one-shot HSE06 on r2SCAN+rVV10 orbitals and geometries gives an antipolar Pbca HfO₂ (201) slab in vacuum (8 cation layers) (indexed with a = 10.0 Å, b = 5.2 Å, c = 5.0 Å, coverage of 3 H₂O per 74 Å² on each surface) (remark: not checked against measurements) a total energy referenced to the bulk monoclinic (P21/c) crystal and isolated H₂O molecules at T = 0 K of 198.5 meV per cation and an E(parent bulk) − E(monoclinic P21/c bulk) of 56.9 meV per cation.